DFT results

1. (001) W2Mo surface (No. 69), 20.2 Å film: PW91+SOC density of states within about 0.2 eV of the Fermi level 0.623 states/eV per atom
2. hexagonal PrH3O3: HSE06 largest spin moment on one atom 1.899 μB